DFT results

## amorphous InGaZnO4 (cooled at 3 K/ps), Zn atom (bonded to 4 O; 3.74 Å from the defect) at an O vacancy holding two H (charge +2; as one H on metal and a hydroxyl; the missing O was bonded to 3 In and 1 Zn; nearest metals In at 2.1 Å, In at 2.1 Å, In at 2.6 Å, Zn at 2.7 Å and Ga at 3.2 Å)
LAK on r2SCAN geometries results
remark: such values missed their lab check; a learned potential made the glass
⁶⁷Zn quadrupole coupling constant (C_Q): -25.8 MHz